Experimentally, NiSi2 (CaF2 type, Fm-3m) has a formation enthalpy of -20.7 kcal/mol. nickel disilicide (P4/mmm, tetragonal) was studied in PBEsol, where its E_f equals -0.3 eV/atom.